Calculated properties

Compound & Space group & Case & Method & Remark & Result & experiment \\
\hline
Al2 O7 Si2 & C2/c & - & MACE-MPA-0 (machine-learned potential) & - & energy of formation -3.05 eV per atom & Al2 O7 Si2 (metakaolinite): formation enthalpy -792.7 kcal/mol (298 K) \\
Cl1 Fe1 O1 & Pmmn & 2D slab, 2 layers & rVV10 & not the ground state & net moment 1.34 μB per atom & - \\
B1 C1 Zr2 & R-3m & Nb-on-Zr substitution, 1 in 14 & PBE & - & substitution energy -0.08 eV & - \\
CoPtSi4 & R-3m & - & optB88-vdW & - & density of states within about 0.4 eV of the Fermi level 0.218 states/eV per atom & - \\
Fe6 Ni1 Pt1 & P4/mmm & - & PBE & - & density of states within about 0.4 eV of the Fermi level 0.900 states/eV per atom; spin polarisation near the Fermi level -62.33 %; largest spin moment on one atom 2.857 μB & - \\
Ba1 P1 Pt1 & P213 & Te-on-P substitution, 1 in 8 & PBE & - & lattice constant a 6.675 Å; mean distance from the doped site to its 3 nearest neighbours 2.743 Å; change in volume per atom 3.649 % & - \\
Hg1 N1 P1 Sn1(11-20) slab & P3m1 & 5.9 Å film & PBEsol & doubtful: it includes the strain energy of another functional's geometry & surface energy 0.68 J/m² & - \\
corundum-type Rh2O3(0001) slab & - & 18.7 Å film & PBEsol0 & - & computed band gap 2.64 eV & bulk Rh2O3 (I, R-3c): band gap 1.4 eV \\
Al1 Ga2 P1 Sb2 & P3m1 & neutral Sb vacancy (next to 4 Ga), 24-atom cell, from the pure elements & PBE & - & defect formation energy 2.25 eV & - \\
O3-NaRuO2(11-20) slab & - & 4.7 Å film & PBE & - & work function 2.93 eV & - \\
Al1 Ga1 In2 O6 & P-6m2 & neutral Ga self-interstitial, 30-atom cell & PBEsol & - & computed widest gap near the Fermi level 0.877 eV; computed gap between filled and empty levels 0.000 eV & - \\
TaSi2 & P3112 & neutral Ta vacancy, 27-atom cell, Ta-rich & PBEsol & - & defect formation energy 3.59 eV & - \\
ordered Ge0.5Si0.5O2 & C2221 & P-on-O substitution (site 1 of 2), 1 in 16 & PBEsol & doubtful & computed widest gap near the Fermi level 1.697 eV & - \\
Mg1 O4 S1 & Cmcm & Cu-on-Mg substitution, 25% Cu & PBE & - & net spin moment of the cell 0.999 μB; largest spin moment on one atom 0.650 μB & - \\
GaN & P63mc & Cd substituting for Ga, under +4.5% of biaxial strain in the (0001) plane, 1 in 18 & MACE-MPA-0 (machine-learned potential) & - & substitution energy 1.87 eV & - \\
SnGe3O8 & P2/m & - & PW91 & doubtful: it includes the strain energy of another functional's geometry & energy of formation -1.58 eV per atom & - \\
TiNbC2 & P2/m & - & SCAN & doubtful: it includes the strain energy of another functional's geometry & energy of formation -0.87 eV per atom & - \\
Sc4SeS5 & - & neutral S vacancy (site 3 of 5) in a sheet, 30-atom cell & HSE06 & doubtful & electron affinity 4.85 eV & - \\
HfO2 & - & (001) film, about 8 Å thick & PBEsol & - & electron affinity 2.06 eV & - \\
WNi & P4/mmm & - & PBEsol & - & lattice constant a 2.652 Å; lattice constant c 3.688 Å; density 15.53 g/cm³; mean distance to the nearest neighbour 2.630 Å; shortest distance between two atoms 2.630 Å & - \\
Au1 Cd1 Sb1 & F-43m & neutral Sb vacancy, 24-atom cell, from the pure elements & PBEsol & - & defect formation energy 1.04 eV & - \\
molybdenite (MoS2) & P63/mmc & Cl-on-S substitution, under +1.5% of biaxial strain in the (0001) plane, 1 in 16 & PBE+D3(BJ) & - & lattice constant a 3.195 Å; lattice constant c 12.02 Å; mean distance from the doped site to its 3 nearest neighbours 2.521 Å; change in volume per atom 0.056 % & - \\
Al1 S1 & - & 2D slab & r2SCAN & - & electron affinity 3.87 eV & - \\
ZrTa5C6 & P-3m1 & - & PBEsol & - & energy of formation -0.73 eV per atom & - \\